First-principles data

We ran DFT (PBE) on cubic Na4HI3 (space group Pm-3m, #221) (remark: doubtful: the cell and its end members may not have kept one structure) and found that its energy of mixing from NaI and NaH in the Fm-3m structure is 111.8 meV/atom.